Relaxed structures from a DFT study of interstitial H near the interface of orthorhombic Hf0.5Zr0.5O2(100) on amorphous SiO2

They can include metastable forms and reference structures, such as a clean host or a free molecule. Learned potentials proposed many of the starting structures, and made any amorphous part.

A periodic cell (HHf50O348Si74Zr50, net moment 1 μB), relaxed in HSE06:
523
Lattice="11.3553 11.343 0 -11.2586 11.343 0 0 0 25.8547" pbc="T T T"
O -1.601 7.98 0.03
O -1.57 19.326 0.033
O -0.056 21.601 0.048
O 2.907 6.003 0.14
O -0.09 10.241 0.081
O -6.362 7.644 0.235
O -4.04 8.835 0.246
O -4.505 12.399 0.173
O 6.792 12.419 0.179
O 2.921 17.333 0.166
O 0.38 6.793 0.306
O 4.985 7.644 0.252
O 7.288 8.855 0.288
O -1.94 13.224 0.287
O 9.363 13.23 0.268
O 0.388 18.118 0.334
O -8.854 10.922 0.373
O 2.471 10.92 0.376
O -6.342 15.481 0.408
O 4.947 15.478 0.412
Zr -2.178 4.129 0.954
Hf 1.119 4.989 0.97
Zr -8.845 13.177 0.964
Zr 2.469 13.175 0.95
Zr -2.146 15.461 0.963
Hf 1.139 16.305 0.951
Hf -7.751 9.292 1.06
Hf 3.58 9.289 1.052
Zr -0.005 8.579 1.229
Zr 0.037 19.941 1.205
Zr 4.655 5.836 1.308
Zr -4.47 10.68 1.282
Zr 6.838 10.703 1.284
Zr 4.696 17.183 1.302
Hf -3.077 7.394 1.401
Hf -0.794 11.941 1.446
Hf 10.509 11.95 1.439
Hf -5.34 14.122 1.364
Hf 5.967 14.131 1.371
Hf -3.025 18.739 1.426
O -0.385 3.72 1.848
O -2.515 10.745 1.755
O 8.791 10.755 1.759
O -7.015 12.965 1.791
O 4.293 12.96 1.785
O -0.35 15.049 1.848
O -4.715 6.203 1.869
O 1.879 8.464 1.88
O -4.664 17.549 1.889
O 1.906 19.802 1.894
O -5.99 10.095 2.404
O 5.324 10.09 2.404
O -3.574 14.671 2.437
O 7.743 14.674 2.434
O 2.067 14.752 2.436
O 0.928 1.093 2.462
O 2.018 3.401 2.457
O 0.983 12.435 2.464
O -2.417 5.614 2.588
O 3.178 5.585 2.639
O -1.41 7.932 2.573
O -2.367 16.952 2.602
O -1.342 19.274 2.574
O -7.154 7.925 2.663
O 4.163 7.914 2.668
O -0.279 10.231 2.707
O -4.781 12.366 2.748
O 3.263 16.934 2.668
O -0.229 21.578 2.692
O 6.525 12.372 2.752
O 0.7 6.179 2.928
O 0.761 17.487 2.944
O -3.824 8.702 2.951
O 7.496 8.69 2.981
O -8.293 10.754 3.029
O 3.018 10.753 3.041
O -5.971 15.405 2.999
O 5.347 15.39 3.006
O -1.513 1.639 3.102
O -1.465 12.974 3.109
Zr 0.256 2.851 3.621
Zr 2.428 7.336 3.62
Zr -6.665 11.857 3.616
Zr 4.639 11.856 3.618
Zr 0.308 14.194 3.62
Zr 2.47 18.671 3.621
Zr -4.246 5.12 3.654
Zr -2.043 9.698 3.731
Zr 9.271 9.699 3.733
Zr -4.199 16.465 3.663
Hf 3.43 4.085 4.018
Hf -1.002 6.307 4.025
Hf -5.656 8.597 3.963
Hf 5.655 8.597 3.97
Hf -10.049 10.886 3.986
Hf 1.259 10.888 3.99
Hf -3.308 13.159 4.026
Hf 8.001 13.162 4.025
Hf 3.481 15.426 4.024
Hf -0.946 17.644 4.025
O -0.951 4.255 4.526
O -5.465 6.543 4.473
O 5.84 6.543 4.484
O 1.263 8.802 4.505
O -3.196 11.111 4.535
O 8.114 11.112 4.535
O -7.739 13.344 4.47
O 3.565 13.341 4.469
O -0.906 15.59 4.53
O 1.311 20.145 4.509
O 0.518 1.288 5.03
O -6.234 10.35 5.026
O 5.074 10.352 5.028
O 0.564 12.632 5.033
O 2.764 5.824 5.113
O -1.729 8.1 5.06
O -3.955 14.908 5.062
O 7.356 14.91 5.06
O 2.81 17.164 5.124
O -1.679 19.442 5.062
O 1.689 3.557 5.238
O -2.826 5.831 5.223
O 1.737 14.898 5.234
O -2.777 17.172 5.23
O -7.348 8.085 5.267
O 3.958 8.087 5.272
O -0.583 10.382 5.281
O -5.055 12.643 5.346
O 6.255 12.644 5.348
O -0.533 21.726 5.276
O 0.198 6.543 5.715
O -4.327 8.833 5.662
O 6.977 8.834 5.672
O -8.82 11.102 5.712
O 2.483 11.102 5.72
O -6.563 15.618 5.712
O 4.746 15.616 5.711
O 0.246 17.885 5.718
O -2.079 13.378 5.756
O 9.235 13.382 5.752
Zr -2.192 4.09 6.301
Zr 4.579 6.351 6.287
Zr 0.081 8.637 6.275
Zr -4.448 10.895 6.29
Zr 6.861 10.895 6.291
Zr -8.945 13.15 6.286
Zr 2.359 13.149 6.289
Zr -2.147 15.43 6.304
Zr 4.628 17.694 6.284
Zr 0.13 19.98 6.274
Hf -3.182 7.436 6.593
Hf -7.653 9.688 6.612
Hf 3.654 9.689 6.617
Hf -0.891 11.983 6.616
Hf 10.42 11.985 6.614
Hf -3.132 18.779 6.595
Hf 1.368 5.144 6.66
Hf -5.399 14.232 6.667
Hf 5.912 14.23 6.666
Hf 1.418 16.486 6.66
O -4.877 6.253 7.113
O 1.924 8.584 7.139
O -4.832 17.601 7.118
O 1.976 19.923 7.135
O -0.358 4.002 7.176
O -2.629 10.856 7.183
O 8.683 10.858 7.181
O -7.123 13.109 7.193
O 4.183 13.11 7.193
O -0.312 15.344 7.177
O 0.831 1.148 7.596
O -1.411 7.971 7.642
O -5.9 10.25 7.649
O 5.406 10.253 7.649
O 0.876 12.491 7.599
O -1.362 19.313 7.642
O 3.146 5.68 7.69
O -3.632 14.794 7.722
O 7.679 14.793 7.718
O 3.198 17.017 7.689
O -2.529 5.704 7.843
O -0.272 10.232 7.833
O -2.486 17.048 7.847
O -0.219 21.575 7.828
O 1.989 3.413 7.946
O -7.033 7.996 7.868
O 4.271 8 7.876
O 2.036 14.752 7.941
O -4.738 12.521 7.987
O 6.57 12.522 7.987
O 0.762 6.292 8.339
O -3.783 8.591 8.317
O 7.525 8.593 8.321
O 0.811 17.633 8.338
O -1.527 1.779 8.419
O -8.234 10.842 8.367
O 3.071 10.841 8.375
O -1.484 13.122 8.421
O -6.012 15.327 8.42
O 5.299 15.321 8.419
Zr -4.36 5.233 8.912
Zr 2.503 7.449 8.886
Zr -2.082 9.755 8.887
Zr 9.229 9.753 8.885
Zr -4.318 16.581 8.917
Zr 2.554 18.788 8.878
Zr 0.184 2.898 8.954
Zr -6.514 12 8.962
Zr 4.792 11.998 8.963
Zr 0.226 14.24 8.951
Hf -10.08 10.841 9.148
Hf -1.091 6.436 9.181
Hf 1.222 10.837 9.154
Hf -1.045 17.777 9.18
Hf -5.598 8.722 9.285
Hf 5.71 8.723 9.288
Hf 3.479 15.388 9.35
Hf 3.428 4.056 9.357
Hf -3.326 13.289 9.355
Hf 7.987 13.285 9.351
O -5.593 6.628 9.683
O 5.711 6.633 9.69
O 1.217 8.786 9.661
O 1.275 20.133 9.654
O -0.978 4.375 9.831
O -0.934 15.717 9.831
O -3 11.299 9.976
O 8.309 11.297 9.969
O -7.715 13.331 9.997
O 3.586 13.323 10.001
O 0.646 1.233 10.108
O 0.685 12.575 10.111
O -1.701 8.174 10.23
O -6.133 10.486 10.238
O 5.187 10.489 10.234
O 2.788 17.181 10.25
O -1.647 19.517 10.229
O 2.738 5.849 10.258
O -2.885 5.988 10.397
O -0.59 10.397 10.367
O -3.951 15.072 10.414
O 7.364 15.067 10.411
O -2.836 17.335 10.405
O -0.534 21.74 10.362
O -7.406 8.215 10.544
O 1.618 3.562 10.642
O 3.9 8.224 10.559
O -5.059 12.819 10.633
O 6.256 12.818 10.636
O 1.661 14.898 10.628
O -4.279 8.981 10.935
O 7.036 8.98 10.939
O 0.012 6.575 11.013
O -6.589 15.675 11.049
O 4.723 15.665 11.044
O 0.066 17.918 11.005
O -2.13 2.234 11.139
O -9.021 10.869 11.123
O 2.264 10.864 11.124
O -2.097 13.579 11.142
Zr 4.511 17.761 11.438
Zr 0.182 20.026 11.438
Zr -2.253 4.296 11.494
Zr 4.463 6.43 11.454
Zr 0.121 8.687 11.451
Zr -9.073 12.915 11.52
Zr 2.215 12.914 11.52
Zr -2.213 15.644 11.499
Zr -4.572 10.99 11.68
Zr 6.753 10.983 11.677
Hf -1.282 11.775 11.67
Hf 10.051 11.78 11.666
Hf -3.075 7.577 11.826
Hf 1.279 16.62 11.841
Hf -3.019 18.924 11.836
Hf 1.233 5.291 11.864
O -4.92 6.398 12.149
Hf -5.344 14.421 12.115
Hf 5.963 14.406 12.109
O 6.391 6.408 12.157
O 1.807 8.265 12.297
Hf -7.952 9.511 12.309
Hf 3.338 9.523 12.323
O 1.87 19.597 12.282
O -0.436 4.013 12.532
O -0.395 15.35 12.516
O 0.286 1.513 12.608
O -2.864 11.154 12.597
O 8.469 11.151 12.586
O 0.301 12.843 12.624
O 2.998 5.863 12.834
O 3.06 17.164 12.823
O -1.423 8.201 12.882
O -0.368 10.349 12.946
O -1.362 19.56 12.876
O -0.273 21.698 12.937
O -2.526 5.826 12.982
O 3.513 12.349 12.959
O -7.797 12.381 12.987
O -2.468 17.176 12.999
O -6.151 10.427 13.074
O 5.164 10.407 13.06
O -5.184 12.642 13.135
O 6.128 12.626 13.136
O -6.687 7.759 13.172
O 4.625 7.761 13.195
O -3.792 15.183 13.232
O 7.506 15.176 13.231
O 1.9 3.311 13.304
O 1.926 14.621 13.276
Si 0.292 2.893 13.427
Si 0.307 14.23 13.431
O -4.021 8.311 13.516
O 7.297 8.316 13.527
Si -5.197 7.26 13.562
Si 6.118 7.266 13.574
O -6.713 14.819 13.573
O 4.574 14.773 13.563
O 0.801 5.884 13.782
Si -6.474 11.879 13.784
Si 4.834 11.855 13.765
O 0.852 17.21 13.754
Si -1.001 9.299 14.024
Si -0.911 20.653 14.012
Si -3.487 5.181 14.142
O -8.594 9.864 14.175
O 2.691 9.895 14.183
Si -3.429 16.524 14.156
Si 2.272 6.18 14.329
Si 2.326 17.475 14.305
Si 3.186 3.567 14.396
Si 3.208 14.848 14.372
O -4.813 6.048 14.608
O -4.752 17.395 14.616
O 0.282 8.771 14.831
O 0.357 20.078 14.815
O -0.269 2.673 14.876
O -0.262 14.077 14.889
O -2.144 9.592 15.131
O 9.221 9.647 15.118
O 2.914 4.952 15.174
O 2.5 7.497 15.215
Si 1.846 8.988 15.202
O 2.92 16.226 15.161
O 2.581 18.785 15.187
Si 1.928 20.275 15.176
O -6.491 12.025 15.41
O 4.787 11.976 15.392
O -2.603 5.018 15.481
O 2.904 13.686 15.462
O -8.324 13.775 15.521
O -2.561 16.337 15.505
O -10.875 11.639 15.998
O 0.428 11.77 16.022
Si -0.242 1.761 16.207
Si -0.144 13.256 16.284
Si 4.129 13.125 16.351
Si -7.084 13.207 16.381
O -1.789 7.372 16.498
O 5.095 14.429 16.518
O -6.046 14.461 16.544
O -1.859 18.734 16.466
Si -2.118 8.961 16.641
O 9.565 12.892 16.609
Si -2.057 20.337 16.614
Si -1.911 5.782 16.744
O 1.741 9.643 16.703
O -0.24 16.626 16.736
Si -1.772 17.14 16.687
O 1.843 20.882 16.695
O -1.617 13.053 16.853
O -0.522 5.023 17.091
Si 0.501 10.588 17.154
Si 0.615 21.829 17.155
O 0.531 2.638 17.32
O 0.712 14.196 17.277
O 7.533 14.366 17.306
O 7.791 9.258 17.407
O -0.888 9.747 17.364
O -0.791 21.023 17.384
O -3.54 9.135 17.454
O -3.659 14.318 17.536
Si 0.832 15.78 17.618
Si 6.066 14.847 17.734
Si -5.118 14.903 17.795
O 3.696 12.685 17.855
O -7.538 12.787 17.886
Si 8.742 13.481 17.861
Si -0.24 3.805 18.137
O -2.728 5.55 18.1
Si -2.525 13.364 18.138
O 6.09 16.42 18.113
O -4.977 16.495 18.092
O -2.382 16.771 18.141
O -10.422 11.3 18.52
O 0.716 11.438 18.523
O -1.592 3.082 18.701
O -3.164 11.983 18.681
O 8.122 12.26 18.698
Si -4.295 8.862 18.894
Si 7.169 8.897 18.884
Si -4.044 5.748 18.971
O 5.59 14.011 19.032
Si -3.732 17.112 18.965
O -5.71 14.165 19.099
O -4.148 7.309 19.235
O 5.566 8.97 19.216
O -5.904 9.073 19.177
O 0.438 15.882 19.22
O -3.73 18.701 19.158
Si 4.279 13.119 19.326
O 0.649 4.29 19.367
Si -6.991 13.227 19.366
O -1.727 13.958 19.4
H -1.157 14.732 19.385
O 1.286 6.851 19.666
O 1.335 18.298 19.727
O 0.794 9.388 19.928
O 7.878 9.918 19.921
O -3.564 9.775 20.003
Si 0.3 10.904 19.993
Si 8.509 11.399 20.003
Si 0.371 22.318 19.999
Si -2.821 11.202 20.053
O 10.089 11.333 20.12
O 4.72 11.803 20.126
O 0.551 20.739 20.144
O -1.267 10.925 20.235
O -6.537 11.907 20.151
Si 1.109 16.821 20.35
O -3.908 5.011 20.394
Si 1.169 5.404 20.381
O 3.196 8.537 20.429
O 3.32 13.934 20.361
O -7.946 14.018 20.423
O -3.733 16.436 20.424
Si 1.624 8.18 20.528
O -8.257 8.797 20.458
Si 4.785 8.704 20.632
Si -6.646 8.828 20.619
Si 1.577 19.623 20.625
O 2.549 16.321 20.832
O 2.643 5.09 20.931
O -10.236 11.803 21.146
O 0.971 11.753 21.171
O 5.036 15.719 21.166
O -3.292 12.088 21.296
O 7.988 12.193 21.283
O -6.15 15.73 21.252
O 5.363 7.397 21.385
O -6.167 7.468 21.36
Si 3.542 15.2 21.383
Si 3.596 3.92 21.456
O 0.203 5.519 21.679
O 5.075 9.884 21.706
O -6.236 9.961 21.704
Si 4.704 11.443 21.71
Si -6.56 11.53 21.73
Si -4.619 15.942 21.682
Si 6.545 15.935 21.662
O 0.175 16.904 21.667
O 1.037 7.963 22.03
O 1.107 19.297 22.142
O -3.981 14.55 22.168
O 7.158 14.568 22.238
O 3.271 11.686 22.351
O -7.982 11.78 22.394
Si -3.993 12.966 22.415
Si 7.228 12.979 22.432
O 5.748 12.349 22.545
Si 1.707 11.945 22.577
Si -9.553 12.01 22.578
O -5.503 12.416 22.566
O -4.862 5.75 22.795
Si 0.475 6.649 22.816
Si -5.872 7.016 22.887
Si 5.572 6.967 22.933
O -4.667 17.048 22.873
Si 0.481 17.975 22.855
O 3.38 3.678 23.05
O 3.354 14.986 22.984
O 1.402 2.141 23.175
O 1.419 13.422 23.169
O 4.171 6.659 23.664
O -0.868 6.783 23.695
O -10.073 10.931 23.681
O 1.216 10.877 23.702
O 4.118 18.014 23.66
O -0.872 18.118 23.713
O 1.672 6.272 23.814
O -5.145 8.192 23.753
O 6.26 8.171 23.793
O -3.157 12.75 23.789
O 8.094 12.761 23.785
O 1.648 17.543 23.868
Si 2.527 14.17 24.124
Si 2.515 2.857 24.152
Si 2.89 6.946 24.651
Si 2.863 18.274 24.677
O -7.95 13.084 24.988
O 3.353 13.081 24.964
O 2.741 8.473 25.152
O 2.705 19.801 25.177
Si -1.086 6.449 25.282
Si -5.425 8.664 25.255
Si 5.922 8.665 25.275
Si -10.164 11.098 25.269
Si 1.149 11.077 25.286
Si -3.318 13.241 25.292
Si 7.976 13.259 25.29
Si -1.07 17.784 25.3
O 1.878 3.584 25.512
O -0.6 4.81 25.548
O 1.901 14.909 25.483
O -0.581 16.139 25.542
O -6.091 10.09 25.641
O 5.245 10.092 25.634
O -3.807 14.74 25.658
O 7.498 14.759 25.661
O 0.594 1.218 25.796
O -2.641 5.898 25.826
O 0.645 12.544 25.798
O -2.614 17.239 25.851
